DFT results

Task: estimate the MACE-MPA-0 (machine-learned potential) result for ordered MnS0.5Se0.5 (R-3m, rhombohedral) ((11-20) biaxial strain, ε_∥ = +3.6%, ε_⊥ = 0) (remark: not the ground state).
Answer: strain energy E_s 18.87 meV/atom and half-trace of the in-plane stress tensor (compression negative) 4.310 GPa

Q: What does SevenNet-l3i5 (machine-learned potential) give for KSn4P3O12 (R3c, rhombohedral) ((0001) plane strained biaxially by -1.2%) (remark: doubtful: this method may have relaxed the cell to another structure than the given one)?
A: The strain energy E_s is 0.492 meV/atom and the half-trace of the in-plane stress tensor (compression negative) is -0.352 GPa.